Q: What does r2SCAN meta-GGA give for Mg4Pd5Al [P4/mmm]?
A: The Pd 4d projected DOS at the Fermi level (states/eV per Pd atom) is 0.17 and the Al 3p projected DOS at the Fermi level (states/eV per Al atom) is 0.35.